Calculated properties

AgPbI3 (space group Cmc2_1, orthorhombic) was studied in r2SCAN+D3(BJ), where its directionally averaged hole effective mass (harmonic mean) equals 1.501 m_e.

β-V2O5 (space group P21/m) was studied in rev-vdW-DF2, where its directionally averaged hole effective mass (harmonic mean) equals 2.550 m_e.

Within LDA, Zr2S3Se (space group Pmn21) is found to have a directionally averaged hole effective mass (harmonic mean) of 0.308 m_e.

Within optPBE-vdW, LuWN3 (space group C2/c, monoclinic) is found to have a directionally averaged hole effective mass (harmonic mean) of 0.904 m_e.

Ir4Sb3AsS4 (space group R3, rhombohedral) was studied in TASK, where its directionally averaged hole effective mass (harmonic mean) equals 0.460 m_e.

Within r²SCAN, Ba3CaPd2O6 (space group C2) (remark: doubtful) is found to have a directionally averaged hole effective mass (harmonic mean) of 2.095 m_e.

Within r²SCAN, Na4SiCN4 (space group C2/m) (remark: doubtful) is found to have a directionally averaged hole effective mass (harmonic mean) of 2.285 m_e.

Within r2SCAN+D3(BJ), a 2D form of MgSb2F8 (space group C2/m, monoclinic) (2 layers thick) is found to have a directionally averaged hole effective mass (harmonic mean) of 2.405 m_e.

MgAgCl3 (space group P-31m) was studied in LDA, where its directionally averaged hole effective mass (harmonic mean) equals 2.224 m_e.

BaTa2Se3S3 (space group Cm, monoclinic) was studied in r²SCAN (remark: doubtful), where its directionally averaged hole effective mass (harmonic mean) equals 0.921 m_e.

Within optPBE-vdW, ZrTi2Pd3GeSi2 (space group Cm) is found to have a directionally averaged hole effective mass (harmonic mean) of 0.803 m_e and a 50th-percentile optical transition energy of 2.443 eV.

Ba3SrO3 (space group R3m, rhombohedral) was studied in r²SCAN, where its directionally averaged hole effective mass (harmonic mean) equals 0.789 m_e, its Hill shear modulus equals 10.77 GPa, its Young's modulus (Voigt–Reuss–Hill average) equals 29.42 GPa, its enthalpy of mixing ΔH_mix from the P-43m end members Ba4O3 and Sr4O3 equals 6.840 meV per atom, its ν_VRH equals 0.366 and its longitudinal wave speed c_L in a polycrystal equals 3.456 km/s.